Simulation summary

Q: What does ωB97M-V/SMD//B3LYP-D4 give for the aqueous cleavage of the Si-O bond of Si(CH3)(OH)2-OSiH3 (a cluster model of a low-k organosilicate) by OH⁻ (4 further explicit waters, etchant at 1 mol/L, associative path) (remark: this method missed its lab check)?
A: The electronic energy change on forming the reactant complex from the isolated reactants is -80.9 kJ/mol, the ΔE_elec of TS1 (Si-O formation) vs. separated reactants is -27.0 kJ/mol, the adduct-intermediate electronic energy measured from the reactants at infinite separation is -56.3 kJ/mol, the electronic energy of the second transition state (Si–O bond breaking) with respect to the isolated reactants is -42.2 kJ/mol and the E_el(product complex) − E_el(separated reactants) is -83.0 kJ/mol.

Task: estimate the ωB97M-V/SMD//B3LYP-D4 result for the aqueous cleavage of the Si-Si bond of SiH(SiH3)2-SiH3 (a cluster model of silicon) by OH⁻ (1 further explicit water, etchant at 1 mol/L, associative path) (remark: this method missed its lab check; with so few waters the separated reactants lie too high, so the etchant seems too reactive).
Answer: electronic energy change on forming the reactant complex from the isolated reactants -14.3 kJ/mol, ΔE_elec of TS1 (Si-O formation) vs. separated reactants -20.6 kJ/mol, ΔE_elec of the first intermediate (adduct) vs. separated reactants -42.1 kJ/mol, E_elec of the Si–Si cleavage transition state TS2 relative to the sum of the isolated reactant energies -22.7 kJ/mol, E_elec rel. to isolated reactants (2nd intermediate, bond broken, new group on centre) -26.0 kJ/mol and TS3 electronic energy (H transfer, vs. free reactants) -15.0 kJ/mol